Calculated properties

SiO2 (amorphous, OH surface density 4.1/nm²), etch step (*O)Si(OH)3 + H2O(g) + NH3(g) → *OH + NH3(g) + Si(OH)4(g) (H2O breaking the last Si-O back bond, with NH3 as the proton's relay; once the site has reacted with 2 H2O), Si site with initial Si-O bond lengths of 1.60, 1.61, 1.63 and 1.64 Å, cleavage of the 1.63 Å bond, 1.45 nm² surface cell | transition-state theory on rev-vdW-DF2//r2SCAN+rVV10 (remark: r2SCAN+rVV10 missed its lab check on barriers; a higher saddle may lie on the way; one patch of a glass that a learned potential made; one site of one small amorphous model; the products lie above the transition state; the reference surface relaxed to a lower form; the surface is metastable, as it has a lower form) | log₁₀[k(25 °C)/s⁻¹] for reaction from the adsorbed complex: -7.9 | log₁₀[k(250 °C)/s⁻¹] for reaction from the adsorbed complex: 0.7 | log₁₀[k(600 °C)/s⁻¹] for reaction from the adsorbed complex: 5.2